First-principles data

r2SCAN with spin–orbit coupling gives Sr2LaBiO6 (P2_1/c, #14) a r2SCAN+SOC band gap of 2.53 eV. r²SCAN predicts that PdPt3Cu2 (P-3m1, #164) (remark: metallic, and in good metals electrons carry most of the heat) has a bulk-to-shear modulus ratio of 2.88, a longitudinal speed of sound of 4.49 km/s, a transverse sound velocity of 2.18 km/s, a mean sound velocity v_m of 2.45 km/s, a θ_D of 302 K and a minimal lattice thermal conductivity (k_min) of 0.84 W/mK.